According to r2SCAN meta-GGA, interstitial C near the interface of SiO2 on 4H-SiC(1-100) (1.0 Å into the amorphous SiO2 from interface 2, bonded to 1 C + 1 O at charge +2, bonded to 1 C + 1 O + 1 Si at charge -2) (remark: one site in one model; shallow levels aren't counted; includes a wider rearrangement of the stack; the defect moves or rebonds away from this site) has a stable charge state across the 4H-SiC band gap of 0.00 e.